Simulation summary

compound & symmetry & case & functional & result \\
\hline
CH₃EuO₇S & P4₁, No. 76 & - & r2SCAN+rVV10 & NN H–O separation 0.97 angstrom; NN H–C separation 1.10 angstrom; NN C–O separation 1.26 angstrom; NN S–O separation 1.46 angstrom; NN Eu–O separation 2.31 angstrom \\
LaRuGeF & P4/nmm & - & r2SCAN & K0 106 GPa \\
HfSbS₄ & C2/m, No. 12 & - & r2SCAN+rVV10 & V/N 23.2 Å³/atom \\
ordered Ba₀.₂₅Ca₀.₇₅S & P6₃/mmc, No. 194 & - & r2SCAN+rVV10 & avg. Bader vol. (Ba) 26.4 Å^3; avg. Bader vol. (Ca) 13.5 Å^3; avg. Bader vol. (S) 33.1 Å^3 \\
Na3Sn2TaSe6 & C2/m & - & HSE06 & calculated direct band gap 0.63 eV; calculated Eg^SOC 0.55 eV; calculated Eg^dir (with SOC) 0.59 eV \\
K₃CaMn₂Cl₉ & P3̄m1, No. 164 & - & r2SCAN+U+rVV10 & avg. Bader vol. (K) 23.9 Å^3; avg. Bader vol. (Ca) 12.2 Å^3; avg. Bader vol. (Mn) 10.8 Å^3; avg. Bader vol. (Cl) 32.5 Å^3 \\
Bi4V2O11 & Cm & - & r2SCAN & density 7.20 g/cm³ \\
Rh₆In₂Sn₃B₂ & P6̄2m, No. 189 & - & r2SCAN & 4d-projected electron count per Rh site in the occupied bands 8.3; rhodium 4d band centre (filled states only, Fermi level at zero) -2.83 eV; 5s-projected electron count per In site in the occupied bands 1.2; indium 5s band centre (filled states only, Fermi level at zero) -5.35 eV; 5p-projected electron count per In site in the occupied bands 1.9; indium 5p band centre (filled states only, Fermi level at zero) -2.97 eV \\
Y₂MgCo₂ & Cmmm, No. 65 & - & r2SCAN & magnetization M 0.00 μB/atom \\
La₃Ni₂Ru₂P₄ & P3̄m1, No. 164 & 99Ru Mössbauer spectroscopy & r2SCAN & δIS (Ru, rel. to Ru metal) -0.41 mm/s; ruthenium nuclear quadrupole coupling e²Qq -0.34 mm/s; principal component of the electric field gradient at the ruthenium site -4.40 ×10²¹ V/m²; electric field gradient asymmetry η at the ruthenium nucleus 0.00 \\
YScIrCu & F-43m & - & r2SCAN & D(EF) with spin-orbit interaction 0.54 per eV per atom; cohesive energy per atom with spin-orbit coupling (SOC) 5.22 eV per atom \\
Ba₂CuO₂Se & P4/mmm, No. 123 & - & r2SCAN & NN Cu–O separation 2.01 angstrom; NN Ba–O separation 2.73 angstrom; NN Ba–Se separation 3.41 angstrom \\